DFT results

* MoSi2-type Au2Al (I4/mmm), (100) surface, 10.0 Å film: DFT-r2SCAN surface energy 1.28 J/m2
* RuRh2Pd (#123): DFT-r2SCAN enthalpy of formation 0.03 eV atom⁻¹
* Zr3GeN (#63), substitutional C on the N site, site fraction 1/6: DFT-HSE06 density of states N(E) averaged over approximately E_F ± 0.4 eV 0.369 states/eV per atom
* HfTiSe2Te2 (#164), neutral Te vacancy, pure-element reservoirs, 54-atom supercell: rVV10 formation enthalpy 2.56 eV
* 2H-NbS2 (P63/mmc), C substituting for S, 1 in 16: rVV10 density of states N(E) averaged over approximately E_F ± 0.4 eV 0.553 states/eV per atom
* Pb2AsI (#160), neutral antisite As on the Pb sublattice (3-fold site), pure-element reservoirs, 28-atom supercell: DFT-r2SCAN formation enthalpy 1.49 eV
* ScGaAl2O6(10-10) (#164), 10.9 Å thick film: DFT-HSE06 E_vac − E_VBM 7.05 eV
* LaLuAl2O6 (#123): HISS electron effective mass 0.45 m_0
* ScNi2AsO6 (R3), neutral Ni vacancy (site 1 of 2), 40-atom cell: DFT-PBEsol net spin magnetization integrated over the cell 4 μB, maximum spin magnetic moment on a single atom 1.458 μB
* ScNbSi (#129): DFT-r2SCAN density of states N(E) averaged over approximately E_F ± 0.2 eV 0.927 states/eV per atom
* BiSbSeTe2 (#166), two-dimensional (2D) nanosheet, N = 3 layers: HISS+SOC EA 5.06 eV
* InGa5Al2N8 (#21), neutral In self-interstitial, pure-element reservoirs, 32-atom supercell: r2SCAN+SOC (remark: doubtful: it includes the strain energy of another functional's geometry) formation enthalpy 9.80 eV